* Y$_{4}$Fe$_{3}$Ga$_{16}$ intermetallic (#123): r2SCAN Y 4d orbital occupancy per atom 2.4, occupied Y 4d band center relative to the Fermi level -2.82 eV, Fe 3d orbital occupancy per atom 6.8, occupied Fe 3d band center relative to the Fermi level -2.43 eV, Ga 4s orbital occupancy per atom 1.1, occupied Ga 4s band center relative to the Fermi level -6.56 eV
* Ba$_{4}$Bi$_{2}$O (barium bismuth oxide) (#139): r2SCAN+rVV10 Ba 5p orbital occupancy per atom 5.9, normalized first moment of the occupied Ba 5p projected density of states about the VBM -13.52 eV, Bi 6s orbital occupancy per atom 1.8, normalized first moment of the occupied Bi 6s projected density of states about the VBM -9.49 eV, Bi 6p orbital occupancy per atom 4.8, normalized first moment of the occupied Bi 6p projected density of states about the VBM -1.01 eV
* Y$_{2}$Cr$_{4}$Ga$_{3}$N$_{3}$ (yttrium chromium gallium nitride) (#15): r2SCAN Y 4d orbital occupancy per atom 1.9, normalized first moment of the occupied Y 4d projected density of states about the VBM -3.08 eV, Cr 3d orbital occupancy per atom 4.7, normalized first moment of the occupied Cr 3d projected density of states about the VBM -2.28 eV, Ga 4s orbital occupancy per atom 1.0, normalized first moment of the occupied Ga 4s projected density of states about the VBM -7.07 eV
* LiTl$_{2}$ScF$_{6}$ (lithium thallium scandium fluoride) (#225): r2SCAN F 2p orbital occupancy per atom 5.6, normalized first moment of the occupied F 2p projected density of states about the VBM -2.80 eV